According to r2SCAN, KCuThS3 (Cmcm) has a hole effective mass along a of 0.91 m_0, an effective mass of holes in the c direction of 3.3 m_0 and a m*_h,b of 34 m_0.
At the HSE06 level, AcCuIO6 (No. 5) shows a calculated VBM–CBM gap of 3.50 eV.
According to r2SCAN, LaCo5Ge3 (No. 63) has a total magnetic moment per atom of 0.00 μB/atom.
According to r2SCAN+rVV10 shifted to the HSE06 gap, C6H11Cl3O2 (P21) has an optical absorption edge at 1 μm⁻¹ (direct transitions only) of 7.17 eV, a calculated absorption onset relative to the band gap of 0.01 eV, an optical absorption edge at 10 μm⁻¹ (direct transitions only) of 7.59 eV, an α at 589 nm (direct transitions only) of 0.00 per μm and an ideal solar conversion efficiency of a 0.5 micron thick PV cell without phonon-assisted absorption of 0.0 %.
According to r2SCAN, Tl2Zr(PO4)2 (No. 147) has a calculated lowest direct bandgap including spin-orbit interaction of 4.26 eV.
At the r2SCAN level, Sr4Ru6O18F (I23) shows a distance between the nearest ruthenium and oxygen atoms of 1.93 Å and a distance between the nearest strontium and fluorine atoms of 2.60 Å.
According to r2SCAN+rVV10 shifted to the HSE06 gap, CsRuCl6 (No. 166) has a refractive index at 589 nm (E ⊥ c) of 3.91 and an index of refraction for c-polarized light (589 nm) of 3.58.
At the r2SCAN level, TiO(SO4)·H2O (No. 19) shows an effective mass of electrons of 2.60 m_0.
At the HSE06 level, Mg3Fe4Mo6O24 (P-1) shows a maximum absolute local magnetic moment on Fe (atomic-sphere integration) of 3.38 μB and a maximum absolute local magnetic moment on Mo (atomic-sphere integration) of 0.46 μB.
At the HSE06 level, C20H20S2 (No. 2) shows a calculated VBM–CBM gap of 3.37 eV.
At the r2SCAN+rVV10 level, AgPd2AuF8 (No. 2) shows a C45 of -3.8 GPa, a C46 of -4.4 GPa and a C56 of -4.9 GPa.
According to r2SCAN+rVV10, CsHgI (P-3m1) has a mean atoms-in-molecules (AIM) basin volume for Cs of 40.0 Å³, a mean atoms-in-molecules (AIM) basin volume for Hg of 45.0 Å³ and a mean atoms-in-molecules (AIM) basin volume for I of 57.6 Å³.